Simulation summary

| Formula | Space group | Functional | Lowest energy among non-FM spin configurations, referenced to FM [meV per magnetic atom] |
|---|---|---|---|
| Ra3ScRhO6 | C2/m | DFT-r2SCAN | -12 |